Computed values

According to r2SCAN+rVV10, GaAlCl4 (Pnna) has a B/G of 2.25, a longitudinal wave speed cL of 3.18 km/s, a shear wave velocity of 1.68 km/s, an average speed of sound of 1.88 km/s, a T_Debye of 188 K and a minimal lattice thermal conductivity (k_min) of 0.41 W/(m K).
According to r2SCAN+rVV10, SrCa2SnTe4 (P2/m) has a B/G of 1.66, a longitudinal wave speed cL of 3.87 km/s, a shear wave velocity of 2.24 km/s, an average speed of sound of 2.48 km/s, a T_Debye of 230 K and a minimal lattice thermal conductivity (k_min) of 0.45 W/(m K).